Calculations on substitutional Ge on the In site (10-fold site) in BaRh2In9 intermetallic (space group P6/mmm) (1 in 18) with PET-OMat-S (machine-learned potential) yield a substitution energy E_sub of 0.3 eV.